* monoclinic HfO₂ (space group P2₁/c), Nb(Hf)-Nᵢ associate, q = +1, S = 1/2, approximately C1 symmetry: HSE06 (remark: this charge is never the stable one) N↑ − N↓ summed over all Hf atoms 0.01 electrons, N↑ − N↓ summed over all N atoms 0.55 electrons, N↑ − N↓ summed over all Nb atoms -0.03 electrons, N↑ − N↓ summed over all O atoms 0.46 electrons
* ordered Hf₀.₅Zr₀.₅O₂ (space group Pc), Mg(Hf)-Ta(Hf) associate, polar o-phase, (001) planes stacked Hf/Zr/Hf/Zr, q = 0, spin state S = 1/2, local symmetry ~C1: HSE06 N↑ − N↓ summed over all Hf atoms -0.01 electrons, N↑ − N↓ summed over all Mg atoms 0.00 electrons, N↑ − N↓ summed over all O atoms 1.03 electrons, N↑ − N↓ summed over all Ta atoms 0.00 electrons, N↑ − N↓ summed over all Zr atoms -0.02 electrons